{"formula": "gaseous Fe(CO)3(NMe3)", "case": "name: tricarbonyl(trimethylamine)iron", "xc": "G0W0@ωB97X-D3(BJ)//ωB97X-D3(BJ)", "remark": "not checked against measurements", "electron binding energy of occupied level 25, numbered downward from the highest with degenerate levels taken together [eV]": 33.7}
{"formula": "gas-phase oxidative addition MoHCp(CO)2 + CH3OH → MoH2(CH3O)Cp(CO)2", "xc": "ωB97M-V//ωB97X-D3(BJ)", "κ_Eck at 100 °C for the highest-lying TS": 2.2, "κ_Eck at 200 °C for the highest-lying TS": 1.7, "κ_Eck at 300 °C for the highest-lying TS": 1.4, "κ_Eck at 400 °C for the highest-lying TS": 1.3}
{"formula": "amorphous In-Zn mixed oxide with a molar In-to-Zn ratio of 2:1", "case": "In atom (bonded to 6 O; 3.91 Å from the defect) at an O vacancy with one H 3.3 Å away (charge -1; as H on metal; the missing O was bonded to 3 In and 1 Zn; the metals nearest to the vacant site are In at 1.8 Å, In at 1.9 Å, In at 2.0 Å, In at 3.4 Å and In at 3.5 Å)", "xc": "HSE06 on r2SCAN geometries", "remark": "such values missed their lab check, which had only other elements; a learned potential made the glass; metals trap two of the electrons, and in HSE06 such forms are almost never as stable as charge +1", "¹¹⁵In quadrupole coupling C_Q (eQV_zz/h) [MHz]": -173}
{"formula": "vacancy-compensated Ba-doped Hf0.5Zr0.5O2 in the antipolar Pbca structure, 3.12% Ba on cation sites, 1.56% V_O on O sites", "case": "epitaxial constraint: polar phase (001), biaxial strain +2%, orientation of lowest energy for this phase, 1 SQS, Zr16Hf15BaO63", "xc": "HSE06 on r2SCAN+rVV10 geometries", "remark": "not checked against measurements", "highest occupied level relative to that of the polar Pca2_1 film, aligned at the anions [eV]": -0.17, "ΔE_CBM vs polar Pca21 film (anion alignment) [eV]": 0.13}
{"formula": "breaking of the In-O bond in a cluster model of In2O3, InCl2(H2O)-OIn(OH)2(H2O), by HF with H3O⁺ participation in the aqueous phase", "case": "3 additional explicit water molecules, 1 M preassociated etchant, incoming ligand binds to the metal first", "xc": "r2SCAN-D4/SMD//B3LYP-D4", "remark": "this method missed its lab check; the change with temperature is unreliable; the metal has fewer neighbors than in many solids, so may react far more easily than its film; the metal may hold too few waters; ωB97M-V's barriers on metals are below measured ones; forms with a further bridge, which can be much lower, were left out", "base-10 logarithm of the per-bond Eyring rate in s⁻¹ at 80 °C and a pre-associated etchant concentration of 1 mol L⁻¹": 6.7}
{"formula": "reaction Ru(acac)2(CO)2* → Ru(acac)(CO)2* + acac* on Al-terminated RuAl(100)", "case": "acac: acetylacetonate", "xc": "harmonic transition-state theory on RPBE//rev-vdW-DF2", "remark": "the barrier may be far too high, as the path may not begin at the reactant's lowest pose", "log10 of the forward rate coefficient in s⁻¹ at 200 °C": 3.2, "log10 of the forward rate coefficient in s⁻¹ at 300 °C": 4.9, "log10 of the forward rate coefficient in s⁻¹ at 400 °C": 6.2}
{"formula": "reaction Al(N(CH3)2)Cl2* → AlCl2* + N(CH3)2* on Al/Cu-terminated θ-CuAl2(101)", "xc": "harmonic transition-state theory on optB88-vdW//rev-vdW-DF2", "remark": "the same calculation in rev-vdW-DF2 missed its lab check on barriers", "log10 of the forward rate coefficient in s⁻¹ at 200 °C": 6.8, "log10 of the forward rate coefficient in s⁻¹ at 300 °C": 7.9, "log10 of the forward rate coefficient in s⁻¹ at 400 °C": 8.8, "log10 of the site-normalized backward rate constant in s⁻¹ at unit coverages, 300 °C": 11.9, "log10 of the reactive sticking probability at 300 °C": 0.0}
{"formula": "HfSiO4", "sg": "I41/amd", "case": "Si on Hf's site next to Si on Hf's site, charge +3, spin 3/2, about C1 symmetry, nucleus: O with 1 Si at 1.64 Å and 2 Hf at 2.15 to 2.22 Å, 4.43 Å from the atom with the most spin", "xc": "HSE06", "isotropic hyperfine interaction with the oxygen-17 nucleus [MHz]": -3.92, "anisotropic part b of the ¹⁷O hyperfine interaction (A∥ = a_iso + 2b) [MHz]": -3.84, "¹⁷O quadrupole coupling constant [MHz]": -2.43, "asymmetry of the EFG tensor": 0.81, "spin density integrated over the atom's Voronoi cell [electrons]": 0.062, "s-orbital spin population in the atom's PAW sphere [electrons]": 0.002}
{"formula": "Sc- and W-codoped o-ZrO2 (Pca2₁), Sc at 12.5% and W at 6.25% of the cation sublattice", "case": "unstressed, one Zr26Sc4W2O64 SQS, +P to −P along the lowest unconstrained path located, 32 f.u. switched", "xc": "r2SCAN+rVV10", "volume per cation site at the transition state [Å³]": 33.93, "calculated band gap (at the transition state) [eV]": 3.0}
{"formula": "amorphous In-Zn mixed oxide with a molar In-to-Zn ratio of 1:2", "case": "Zn atom (neighbours O at 1.95, 2.03, 2.03 and 2.09 Å; nearest metal Zn at 2.86 Å; 3.27 Å from the defect) at an O vacancy (charge +2; the missing O was bonded to 1 In and 3 Zn; nearest metals Zn at 1.6 Å, Zn at 2.2 Å, Zn at 2.2 Å, In at 3.2 Å and In at 3.3 Å)", "xc": "LAK ΔSCF on r2SCAN geometries", "remark": "not checked against measurements; a learned potential made the glass; includes a lasting rearrangement of the glass; without the cell's charged background, about 0.2 eV higher per unit of positive charge", "Zn 2p BE shift vs. mean Zn BE of the defect-free film [eV]": 0.38}
{"formula": "zinc blende GaP", "sg": "F-43m", "case": "vacancy-N pair (V_Ga–N_P), charge -1, spin 1, about C3v symmetry, nucleus: N with 3 Ga at 1.91 Å, part of the defect, 4.12 Å from the atom with the most spin", "xc": "HSE06", "smallest-magnitude principal value of the ¹⁴N hyperfine tensor [MHz]": -0.39, "¹⁴N HFC principal value Aii (second largest in magnitude) [MHz]": -0.39, "A(¹⁴N) principal value (largest in magnitude) [MHz]": -0.41, "core polarisation term of the ¹⁴N isotropic HFCC [MHz]": -0.09}
{"formula": "individual W adatom at the Cu(111) B-step with triangular microfacets", "xc": "r2SCAN+rVV10", "remark": "the adatom is metastable, as it's lower once it enters or rearranges the surface; functionals disagree on its spin", "distance to the nearest Cu atom at the step's foot [Å]": 2.51, "Bader charge at the foot of the step [e]": 0.35, "absolute Hirshfeld spin magnetic moment at the base of the step [μ_B]": 2.92}
{"formula": "amorphous In-Ga mixed oxide with a molar In-to-Ga ratio of 1:1", "case": "O atom (bonded to 2 In and 1 Ga; 2.37 Å from the defect) at an O vacancy holding one H (charge -1; as H on metal; the missing O was bonded to 3 In and 1 Ga; nearest metals Ga at 1.7 Å, In at 2.0 Å, In at 2.4 Å, In at 2.7 Å and In at 2.9 Å)", "xc": "LAK on r2SCAN geometries", "remark": "such values missed their lab check; a learned potential made the glass; the structure isn't a minimum in HSE06; it may ionize in a larger cell; metals trap two of the electrons, and in HSE06 such forms are almost never as stable as charge +1", "oxygen-17 quadrupolar coupling C_Q [MHz]": 4.88}
{"formula": "gaseous GeH2(py)", "case": "name: dihydrido(pyridine)germanium", "xc": "binary-encounter-Bethe (BEB) theory on G0W0 levels//ωB97X-D3(BJ)", "remark": "not checked against measurements", "electron-impact total ionization cross section (TICS) at 8 eV [Å²]": 0.178, "electron-impact total ionization cross section (TICS) at 10 eV [Å²]": 1.05, "electron-impact total ionization cross section (TICS) at 12 eV [Å²]": 2.40, "electron-impact total ionization cross section (TICS) at 15 eV [Å²]": 4.68, "electron-impact total ionization cross section (TICS) at 20 eV [Å²]": 8.56, "electron-impact total ionization cross section (TICS) at 30 eV [Å²]": 13.9}
{"formula": "the aqueous cleavage of the In-As bond of In(OH)2(H2O)-AsH2 (a cluster model of InAs) by HF", "case": "no further explicit waters, etchant at 1 mol/L, a path on which the metal first binds the new group", "xc": "DLPNO-CCSD(T)/CBS//B3LYP-D4 plus ωB97M-V/SMD solvation", "remark": "this method missed its lab check; the metal has fewer neighbors than in many solids, so may react far more easily than its film; the metal may hold too few waters; ωB97M-V's barriers on metals are below measured ones", "Gibbs free energy barrier at 25 °C (largest rise from the reactants or any preceding minimum, including off-path minima) [kJ mol⁻¹]": 124.3, "log10 of the per-bond transition state theory rate in s⁻¹ at 25 °C in 1 M etchant": -9.0}
{"formula": "4H-SiC", "case": "Ga-Be pair (Ga_Si–Be_Si), 4H polytype, charge 0, spin 1/2, on the hexagonal site of Si and the hexagonal site of Si, about C1 symmetry, nucleus: Si with 4 C at 1.85 to 1.91 Å, 1.85 Å from the atom with the most spin", "xc": "DD-PBE0 on HSE06 geometries", "remark": "not fully relaxed; probably depends on the cell's size", "spin density integrated over the atom's Voronoi cell [electrons]": 0.002}
{"formula": "antipolar orthorhombic (Pbca) ZrO2 with Ga on 6.25% of the cation sites and compensating vacancies on 1.56% of the O sites", "case": "clamped to the polar phase's (001) plane at -3% biaxial strain, in its own lowest orientation, one quasi-random Zr30Ga2O63 cell", "xc": "HSE06 on r2SCAN+rVV10 geometries", "remark": "not checked against measurements", "highest occupied level relative to that of the polar Pca2_1 film, aligned at the anions [eV]": -0.09, "ΔE_CBM vs polar Pca21 film (anion alignment) [eV]": -0.24}
{"formula": "bilayer of WSiGeN4 (N-Si-N-W-N-Ge-N from the bottom) on MoSi2N4 sliding from AbBcBbA BcCaCcB to AbBcBbA CaAbAaC stacking", "case": "sites labeled bottom to top, uppercase for anions and lowercase for cations, strained to the same lattice parameter", "xc": "LDA", "remark": "not checked against measurements", "peak interlayer shear stress (out of AbBcBbA CaAbAaC stacking) [MPa]": 442}
{"formula": "amorphous In-Zn mixed oxide with a molar In-to-Zn ratio of 1:5", "case": "O atom (bonded to 4 Zn; 3.48 Å from the defect) at interstitial H (charge -1; as a hydroxyl; nearest metals Zn at 2.4 Å, Zn at 2.5 Å, Zn at 2.7 Å, Zn at 2.8 Å and Zn at 2.8 Å)", "xc": "r²SCAN", "remark": "such values missed their lab check; a learned potential made the glass; it may ionize in a larger cell; metals trap two of the electrons, and in HSE06 such forms are almost never as stable as charge +1", "oxygen-17 quadrupolar coupling C_Q [MHz]": 1.88, "asymmetry ηQ of the quadrupole coupling tensor": 0.51}
{"formula": "Ag", "sg": "Fm-3m", "case": "Mg solute atom at an Ag lattice site, coherent TB on (111),", "xc": "r2SCAN (VASP)", "remark": "not checked against measurements", "E_seg at the site nearest the fault plane, negative for binding [eV]": -0.012}
{"formula": "the aqueous reaction SiHF(SiH3)2 + NH2OH → SiF(ONH2)(SiH3)2 + H2", "case": "undissociated molecules at 1 mol/L in pure water, no explicit solvent", "xc": "LC-ωPBE-D3(BJ)/SMD//B3LYP-D4", "remark": "checked against only a few measurements", "free-energy change ΔG from reactants to products at 25 °C [kJ mol⁻¹]": -59.7}
{"formula": "bare (111)-oriented aluminum surface", "case": "ordered monolayer of the sulfonic acid C4H10O3S (R-SO3H → RSO3* + ½ H2, R = butyl), grafting density 3.63 molecules/nm², 1 per simulation cell", "xc": "rev-vdW-DF2", "remark": "this kind of calculation missed its lab check; such changes were mostly too negative; a thicker slab binds a little more weakly", "Φ_coated − Φ_uncoated [eV]": -0.58}
{"formula": "GaAl3P4", "sg": "P-43m", "case": "substitutional Pd on the Ga site, alloy with ordered site occupancies, growth conditions best suited to forming the defect, μ_Pd − μ_Pd(elemental) = -0.74 eV, μ_Ga − μ_Ga(elemental) = -0.68 eV", "xc": "r2SCAN with HSE06 band edges", "remark": "an unsure finite-size correction; not checked against measurements", "formation energy at the VBM for charge state -3 [eV]": 7.99}
{"formula": "Zn-alloyed SrZrO3 perovskite with 1 Zn on the Sr sublattice per 8 formula units", "case": "stress-free, space group Pm, pseudocubic axes a ≤ b ≤ c", "xc": "PBEsol on r2SCAN+rVV10 geometries", "remark": "not checked against measurements", "a-axis Born effective charge averaged over the Zr atoms [e]": 6.00, "average Born effective charge of Zr along the b axis [e]": 5.84, "mean zirconium Born dynamical charge along c [e]": 5.75, "a-axis Born effective charge averaged over the O atoms [e]": -2.82, "average Born effective charge of O along the b axis [e]": -2.76, "mean oxygen Born dynamical charge along c [e]": -2.72}